{"compound": "InGaAlPAs2", "space_group": "Cm", "method": "DFT (LDA)", "energy of mixing ΔE_mix (reference states: Ga2AlPAs2 and In2AlPAs2, both in space group Cm) [meV per atom]": 2.001}